a-InGaZnO4, O atom (bonded to 2 In and 1 Ga; 3.54 Å from the defect) at an O vacancy holding one H (charge +1; as H on metal; the missing O was bonded to 2 In and 1 Zn; nearest metals In at 2.0 Å, In at 2.2 Å, Zn at 2.6 Å, Ga at 3.4 Å and Ga at 3.6 Å) by LAK on r2SCAN geometries (remark: such values missed their lab check; a learned potential made the glass; includes a lasting rearrangement of the glass) => quadrupole coupling C_Q of ¹⁷O 5.19 MHz